Formula  Space group  Case  Theory  Remark  Result
O-precovered Ru(0001) (0.25 ML, hcp sites, 2×2)  -  O atom (bonded to 3 Ru of the surface) of adsorbed atomic O, coverage = 0.99/nm2  r2SCAN ΔSCF on r2SCAN+rVV10 geometries  not checked against measurements; a bond of the surface opens  oxygen 1s core-electron binding energy shift (ΔCEBE) from O bonded to 2 H in gaseous H2O, after addition of the work function of the surface without adsorbate -4.64 eV; initial-state O 1s CLS vs O bonded to 2 H in H2O(g), after adding Φ of the adsorbate-free surface 1.80 eV; O 1s binding-energy shift due to final-state effects, relative to oxygen bonded to 2 hydrogen atoms in gaseous H2O, after adding the work function of the surface without adsorbates -6.44 eV
a-HfO2-coated a-In3GaZn2O8  -  O atom (bonded to 3 Hf at 2.12 to 2.34 Å; 3.5 Å from the defect's centre; 2.1 Å into the amorphous HfO2 from the interface) at an O vacancy (charge +2; 4.4 Å into the amorphous HfO2 from the interface) in a stack  r2SCAN ΔSCF on HSE06 geometries  atoms' shifts narrowly missed their lab check; one small model of the interface; includes a wider rearrangement of the stack; atoms move off their sites; the defect has rebonded away from its first site; includes this model's interface dipole  O 1s XPS peak shift toward higher binding energy from the average position inside the amorphous In3GaZn2O8 before the defect is introduced 0.18 eV
SiO2 on (110)-oriented Si0.75Ge0.25 strained to match the silicon lattice  -  O atom (bonded to 3 Si at 1.77 to 1.81 Å; 1.8 Å from the defect's centre; 3.7 Å into the amorphous SiO2 from the interface) at a Si dangling bond (backed by three O) (charge +1; 4.0 Å into the amorphous SiO2 from the interface) in a stack  r2SCAN ΔSCF on HSE06 geometries  atoms' shifts narrowly missed their lab check; one small model of the interface; atoms move off their sites  O 1s XPS peak shift toward higher binding energy from the average position inside the amorphous SiO2 before the defect is introduced 2.62 eV
(001)Si/SiO2 structure (model no. 4)  -  O atom (bonded to 2 Si at 1.61 to 1.63 Å with an angle of 139°; 6.5 Å into the amorphous SiO2 from the interface) in a stack  PBEsol ΔSCF on HSE06 geometries  atoms' shifts narrowly missed their lab check; one small model of the interface  oxygen 1s binding energy minus its average over the interior of the amorphous SiO2 layer 0.02 eV; initial-state O 1s core-level shift with respect to the average line position inside the a-SiO2 0.09 eV; ΔBE(O 1s) from final-state screening (vs. a-SiO2 interior average) -0.07 eV
amorphous multicomponent oxide with In, Ga and Zn cations in a mole ratio of 5:1:6  -  O atom (neighbours Ga at 1.85 Å (which has 4 O), Zn at 2.03 Å (4 O), In at 2.12 Å (5 O); 3.22 Å from the defect) at an O vacancy (charge 0; the missing O was bonded to 3 In; nearest metals In at 1.3 Å, In at 2.2 Å, In at 3.0 Å, Zn at 3.3 Å and In at 3.3 Å)  HSE06 ΔSCF on r2SCAN geometries  not checked against measurements; a learned potential made the glass; includes a lasting rearrangement of the glass  O 1s chemical shift in binding energy, referenced to the average of all O sites in the defect-free film -0.10 eV
monoclinic ZrO2  P21/c  Te on O's site, charge 0, on the O site with 3 Zr at 2.05 to 2.16 Å, atom: O with 4 Zr at 2.05 to 2.28 Å, 4.4 Å from the defect  r2SCAN ΔSCF  such values missed their lab check  O 1s XPS chemical shift vs. the equivalent site in the defect-free crystal 0.37 eV; O 1s XPS chemical shift vs. the mean of all oxygen sites in the defect-free crystal 0.59 eV; O 1s initial-state CLS vs. the equivalent site in defect-free bulk 0.34 eV; final-state term of the O 1s CLS (referenced to the equivalent site in the defect-free bulk) 0.03 eV
amorphous-phase In2O3  -  O atom (neighbours In at 2.15 Å (which has 5 O), In at 2.16 Å (4 O), In at 2.23 Å (5 O), In at 2.30 Å (7 O); 2.69 Å from the defect) at an O vacancy holding two H (charge 0; as two H on metals; the missing O was bonded to 4 In; nearest metals In at 2.1 Å, In at 2.4 Å, In at 2.7 Å, In at 2.8 Å and In at 3.5 Å)  HSE06 ΔSCF on r2SCAN geometries  not checked against measurements; a learned potential made the glass; includes a lasting rearrangement of the glass  O 1s chemical shift in binding energy, referenced to the average of all O sites in the defect-free film 0.25 eV
amorphous Ga-Zn mixed oxide with a molar Ga-to-Zn ratio of 1:5  -  O atom (neighbours Ga at 1.90 Å (which has 3 O), Zn at 2.00 Å (4 O), Zn at 2.00 Å (4 O), Zn at 2.03 Å (4 O); 2.86 Å from the defect) at an O vacancy holding one H (charge -1; as H on metal; the missing O was bonded to 1 Ga and 2 Zn; nearest metals Zn at 1.8 Å, Zn at 2.1 Å, Zn at 2.7 Å, Zn at 2.7 Å and Ga at 2.9 Å)  HSE06 ΔSCF on r2SCAN geometries  not checked against measurements; a learned potential made the glass; metals trap two of the electrons, and in HSE06 such forms are almost never as stable as charge +1; without the cell's charged background, about 0.2 eV higher per unit of positive charge  O 1s chemical shift in binding energy, referenced to the average of all O sites in the defect-free film 0.00 eV
amorphous-phase InGaZnO4  -  O atom (of a hydroxyl; neighbours Zn at 2.06 Å (which has 4 O), Zn at 2.07 Å (4 O), In at 2.24 Å (6 O); H at 0.969 Å; 0.97 Å from the defect) at interstitial H (charge -1; as a hydroxyl; nearest metals Zn at 2.6 Å, Zn at 2.7 Å, In at 2.7 Å, In at 2.9 Å and Zn at 3.4 Å)  r2SCAN ΔSCF  a learned potential made the glass; it may ionize in a larger cell; metals trap two of the electrons, and in HSE06 such forms are almost never as stable as charge +1; without the cell's charged background, about 0.2 eV higher per unit of positive charge  O 1s chemical shift in binding energy, referenced to the average of all O sites in the defect-free film 1.90 eV
amorphous Al2O3 on amorphous In3GaZn2O8  -  O atom (bonded to 2 Al at 1.69 to 1.70 Å with an angle of 136°; 3.7 Å from the defect's centre; 1.9 Å into the amorphous Al2O3 from the interface) at an O vacancy (charge +2; 4.2 Å into the amorphous Al2O3 from the interface) in a stack  HSE06 ΔSCF  atoms' shifts narrowly missed their lab check; one small model of the interface; includes a wider rearrangement of the stack  E_B(O 1s, with defect) − E_B(O 1s, same atom without defect) 0.19 eV
amorphous multicomponent oxide with In, Ga and Zn cations in a mole ratio of 1:1:2  -  O atom (neighbours In at 2.13 Å (which has 5 O), In at 2.21 Å (5 O), In at 2.23 Å (6 O), In at 2.27 Å (6 O); 2.52 Å from the defect) at interstitial H (charge -1; as H on metal; nearest metals Zn at 1.5 Å, In at 2.0 Å, In at 3.3 Å, Zn at 3.6 Å and In at 3.7 Å)  LAK ΔSCF on r2SCAN geometries  not checked against measurements; a learned potential made the glass; usually not the lowest form at this charge; includes a lasting rearrangement of the glass; without the cell's charged background, about 0.2 eV higher per unit of positive charge  O 1s chemical shift in binding energy, referenced to the average of all O sites in the defect-free film -0.81 eV
amorphous In-Ga mixed oxide with a molar In-to-Ga ratio of 3:1  -  O atom (neighbours In at 2.07 Å (which has 4 O), In at 2.15 Å (6 O), In at 2.20 Å (6 O); 2.83 Å from the defect) at an O vacancy (charge 0; the missing O was bonded to 2 In and 1 Ga; nearest metals Ga at 1.6 Å, In at 2.0 Å, In at 2.2 Å, Ga at 3.0 Å and In at 3.5 Å)  LAK ΔSCF on r2SCAN geometries  not checked against measurements; a learned potential made the glass  O 1s chemical shift in binding energy, referenced to the average of all O sites in the defect-free film -0.23 eV
alpha-quartz GeO2  P3121, #152  vacancy–hydrogen defect pair (V_O–H_i), charge +1, atom: O with 1 H at 1.01 Å and 2 Ge at 1.87 to 1.95 Å, 1.0 Å from the defect  PBEsol ΔSCF on r2SCAN geometries  such values missed their lab check  O 1s core-level shift relative to the perfect crystal 2.40 eV
amorphous multicomponent oxide with In, Ga and Zn cations in a mole ratio of 5:1:3  -  O atom (neighbours Ga at 1.84 Å (which has 4 O), Ga at 1.91 Å (3 O), In at 2.16 Å (6 O); 3.09 Å from the defect) at an O vacancy (charge 0; the missing O was bonded to 2 In, 1 Ga and 1 Zn; nearest metals Ga at 1.7 Å, Zn at 1.7 Å, In at 2.5 Å, In at 3.0 Å and Ga at 3.5 Å)  LAK ΔSCF on r2SCAN geometries  not checked against measurements; a learned potential made the glass  O 1s chemical shift in binding energy, referenced to the average of all O sites in the defect-free film -0.22 eV
amorphous Ga-Zn mixed oxide with a molar Ga-to-Zn ratio of 5:1  -  O atom (of a hydroxyl; neighbours Ga at 1.95 Å (which has 4 O), Ga at 1.99 Å (5 O); H at 0.977 Å; 0.98 Å from the defect) at interstitial H (charge +1; as a hydroxyl; nearest metals Ga at 2.5 Å, Ga at 2.5 Å, Zn at 2.6 Å, Zn at 2.9 Å and Ga at 3.1 Å)  r2SCAN ΔSCF  a learned potential made the glass; without the cell's charged background, about 0.2 eV higher per unit of positive charge  O 1s chemical shift in binding energy, referenced to the average of all O sites in the defect-free film 1.72 eV
α-Al2O3  R-3c, #167  silicon dopant on an aluminum site (Si_Al), charge +1, atom: O with 1 Si at 1.76 Å and 3 Al at 1.90 to 2.10 Å, 1.8 Å from the defect  PBEsol ΔSCF on r2SCAN geometries  such values missed their lab check  O 1s core-level shift relative to the perfect crystal 0.81 eV
interface model of monoclinic HfO2(001) on a-SiO2  -  O atom (bonded to 4 Hf at 2.07 to 2.79 Å; 1.9 Å from the defect's centre; 2.2 Å into the monoclinic HfO2 from the interface) at an O vacancy (charge +2; 1.5 Å into the monoclinic HfO2 from the interface) in a stack  PBEsol ΔSCF on HSE06 geometries  atoms' shifts narrowly missed their lab check; one small model of the interface  O 1s core-level shift relative to the mean binding energy inside the defect-free monoclinic HfO2 1.14 eV; O 1s binding energy shift due to initial-state effects, taking as reference the mean line inside the defect-free monoclinic HfO2 layer 1.25 eV; final-state contribution to the O 1s core-level shift relative to the average line inside defect-free monoclinic HfO2 -0.11 eV
HfO2 on Si(001)  -  O atom (bonded to 2 Hf at 1.98 to 1.99 Å with an angle of 128°; 2.5 Å into the amorphous HfO2 from the interface) in a stack  PBEsol ΔSCF on HSE06 geometries  atoms' shifts narrowly missed their lab check; one small model of the interface  oxygen 1s binding energy minus its average over the interior of the amorphous HfO2 layer -0.42 eV; initial-state O 1s core-level shift with respect to the average line position inside the a-HfO2 -0.21 eV; ΔBE(O 1s) from final-state screening (vs. a-HfO2 interior average) -0.21 eV
wurtzite ZnO  -  iridium dopant on a zinc site (Ir_Zn), charge +3, atom: O with 1 Ir at 1.88 Å and 3 Zn at 2.11 to 2.18 Å, 1.9 Å from the defect  PBEsol ΔSCF on r2SCAN geometries  such values missed their lab check; less sure, as charge may have moved towards the hole  O 1s core-level shift relative to the perfect crystal 2.27 eV
baddeleyite-type HfO2  -  carbon–vacancy defect pair (C_O–V_O), charge 0, on the O site with 3 Hf at 2.04 to 2.14 Å and the O site with 4 Hf at 2.14 to 2.25 Å, atom: O with 4 Hf at 2.03 to 2.28 Å, 4.1 Å from the defect  PBEsol ΔSCF on r2SCAN geometries  such values missed their lab check  O 1s XPS chemical shift vs. the equivalent site in the defect-free crystal 0.39 eV; O 1s XPS chemical shift vs. the mean of all oxygen sites in the defect-free crystal 0.63 eV
amorphous In-Ga-Zn oxide (In:Ga:Zn = 2:1:1)  -  O atom (neighbours Zn at 1.99 Å (which has 4 O), In at 2.08 Å (5 O), In at 2.08 Å (5 O); 2.75 Å from the defect) at an O vacancy (charge 0; the missing O was bonded to 1 In and 2 Ga; nearest metals Ga at 1.6 Å, Ga at 1.6 Å, In at 2.1 Å, Zn at 3.2 Å and In at 3.2 Å)  r2SCAN ΔSCF  not checked against measurements; a learned potential made the glass  O 1s chemical shift in binding energy, referenced to the average of all O sites in the defect-free film -0.12 eV
low-cristobalite SiO2 (101) facet terminated by single silanols at 4.9/nm²  -  O atom (in C9H17HfN2O3; bonded to H and O; donating an H bond to O) of the adsorbed product of the step O-Hf(C5H5)(NMe2)2* + O3 → O-Hf(C5H5)(NMe2)(NMeCH2-OOOH)* (earlier: HfCp(NMe2)3 binds at O-H and loses NMe2 as HNMe2), coverage = 0.61/nm2  r2SCAN ΔSCF on r2SCAN+rVV10 geometries  not checked against measurements; the product may have lower forms; less sure, as electrons probably drifted into a level that the hole pulls down  O 1s CLS vs. O-bonded O in gas-phase O3 -2.64 eV; screening contribution to the O 1s binding energy shift vs. O bonded to O in gaseous O3 -1.45 eV
amorphous multicomponent oxide with In, Ga and Zn cations in a mole ratio of 2:2:1  -  O atom (of a hydroxyl; neighbours Ga at 1.83 Å (which has 4 O), In at 2.16 Å (6 O); H at 1.004 Å; 1.0 Å from the defect) at interstitial H (charge +1; as a hydroxyl; nearest metals Ga at 2.3 Å, Ga at 2.5 Å, Ga at 2.6 Å, In at 2.7 Å and In at 3.5 Å)  r2SCAN ΔSCF  a learned potential made the glass; includes a lasting rearrangement of the glass; without the cell's charged background, about 0.2 eV higher per unit of positive charge  O 1s chemical shift in binding energy, referenced to the average of all O sites in the defect-free film 1.42 eV
amorphous HfO2 between TaN(001) electrodes with 4.8 more O per nm²  -  O atom (bonded to 3 Hf at 2.09 to 2.15 Å; 1.9 Å from the defect's centre; 4.3 Å into the amorphous HfO2 from the electrode's outer plane) at an O vacancy (3.8 Å into the amorphous HfO2 from the electrode's outer plane) in a stack  r2SCAN ΔSCF  atoms' shifts narrowly missed their lab check; one small model of the interface; the stack has a lower, rebuilt form; the shift's zero is unsure by a few tenths of an eV  O 1s binding energy minus its average over sites 3 to 5.5 Å from the metal in amorphous HfO2 without the defect 0.72 eV